Computed values

Within PBEsol, a (001)-oriented surface of alpha-LiFeO2-type LiInO2 (9.5 Å film) is found to have an ionisation energy of 5.28 eV.

A (110)-oriented surface of Si-III (11.8 Å film, hydrogen-capped) was studied in PBE, where its excess energy per unit surface area vs. the bulk and free H2 molecules equals 0.097 J m⁻².

A Cr-for-Mn substitution (CrMn) in Sr2MnFeO6 (space group Fm-3m, No. 225) (1 in 4) was studied in PBE (remark: doubtful), where its electronic density of states near the Fermi level (within about 0.4 eV) equals 0.346 states/eV per atom, its spin polarisation near the Fermi level equals 5.32 %, its total spin magnetic moment of the cell equals 22.89 μ_B and its largest local magnetic moment (spin contribution) equals 2.955 μ_B.

Within PBE, a Mo-for-Zr substitution (MoZr) (site 1 of 2) in HfZr2TiSi4 (space group Pm, No. 6) (1 in 8) is found to have a lattice parameter a of 5.214 angstrom, a lattice parameter b of 3.749 angstrom, a lattice parameter c of 6.831 angstrom, a ⟨dNN⟩ (dopant site, 7-fold coordination) of 2.660 angstrom and a volume change per atom of -1.541 %.

HfZr2N3 (space group P-3m1, No. 164) was studied in vdW-DF-cx, where its electronic density of states near the Fermi level (within about 0.2 eV) equals 0.293 states/eV per atom.

As measured, Zr (α, P63/mmc) has a work function of 4.05 eV. Within PBE, a (10-10)-oriented surface of alpha-Zr (space group P63/mmc, No. 194) (11.0 Å film) is found to have a workfunction of 3.91 eV.

Within TPSS, YMn6Sn6 (space group P6/mmm) is found to have a calculated electronic band gap of 0.00 eV.

A free-standing 2D crystal of NbWS2Se2 (under +1.6% of biaxial strain in its plane) was studied in PBE (remark: doubtful), where its workfunction equals 5.44 eV.